Simulation summary

At the HSE06+D3 level, Pb3P4O13 (No. 2) shows a magnetic moment per atom of 0.0 Bohr magnetons per atom.

According to r2SCAN, SiSe (No. 14) has a magnetic moment per atom of 0.0 Bohr magnetons per atom.

At the r²SCAN with the gap of HSE06, with independent particles level, MgZn3O4 (No. 31) shows an imaginary refractive index k of the film at 248 nm of 0.29 and a 248 nm refractive index (RI) of the film of 1.91.

According to r2SCAN, Zr2Se3 (No. 148) has a mass density of 5.87 g cm⁻³, a ΔE vs. competing phases of 22 meV/atom, an E_coh per atom of 5.36 eV/atom and a total density of states (TDOS) at E_F of 0.41 per eV per atom.

At the r²SCAN, for the best-conducting or the mean polarisation level, Ta5Ge3 (No. 140) (remark: above a zero of ε1 at 0.93 eV that is too damped to count) shows a lowest plasmon excitation energy (polarization-averaged or polarized along the best-conducting direction) of 20.98 eV.

At the phonons at Γ and the response to a field (r²SCAN+rVV10) level, Ba2SnTe3 (C2/c) shows an effective polar-mode energy E_po of 12 meV.

According to r2SCAN, BaCu3Ga2 (No. 65) (spin-orbit: if heavy) has an intrinsic (phonon-limited) resistivity along the easy transport direction at room temperature of 20.13 micro-ohm cm, an electrical resistivity anisotropy ratio (max/min) of 2.11, a ρ_ph(77 K) from Ziman's formula (r2SCAN, with any SOC correction) of 5.23 micro-ohm cm, a d ln ρ_e-ph/dT at room temperature (r2SCAN, SOC-corrected where applicable) of 0.345 % per K, a r2SCAN Drude scattering time τ of electrons at room temperature, including any SOC correction of 5.9 fs and a ħω_p (r2SCAN, incl. any SOC correction) of 5.71 eV.

According to r2SCAN, a (107)-oriented surface of Ti4Rh3 (No. 139) has a specific surface energy of 1.9 J m⁻².

According to an optimally tuned hybrid (PBE-based), AgInTeS (I212121) has a tuned fraction of short-range exact exchange of 30.9 % and a spread of the Wannier function used for tuning of 3.23 Å².

At the rev-vdW-DF2 level, Y3C (C2/m) shows a formation energy per atom of -0.2 eV/atom.

According to r²SCAN+U, In3VO6 (No. 73) has a magnetic moment per atom of 0.0 Bohr magnetons per atom.

At the HSE06 level, CdUO4 (No. 166) shows a formation energy per atom of -2.5 eV/atom.

At the r²SCAN+rVV10 level, CdSeO3 (No. 62) shows a B_0 of 90 GPa.

According to r2SCAN, a (104)-oriented surface of ZrNi2Si2 (No. 139) (ISPIN = 1) has a specific surface energy of 2.0 J m⁻².

At the r2SCAN level, the (001) surface of KMgAs (P4/nmm) shows an IP of 2.1 eV.

According to r2SCAN, a (130)-oriented surface of Zn4Sn2O7(O3) (No. 44) (remark: may be polar) has a specific surface energy of 0.7 J m⁻².